Simulation summary

TaSnSe₄ [P2/m] by SevenNet-l3i5 (machine-learned potential) (remark: doubtful: it includes the strain energy of another functional's geometry) → ΔE_f -0.55 eV per atom
MgSnO₃ [R32] by r²SCAN (remark: doubtful: it includes the strain energy of another functional's geometry) → ΔE_f -2.38 eV per atom
Ag₂IBr [Imma] by PET-OMAD-S (machine-learned potential) → ΔE_f -0.31 eV per atom
MgZn₃S₂Te₂ [P3m1] by GGA-PBE → ΔE_f -0.73 eV per atom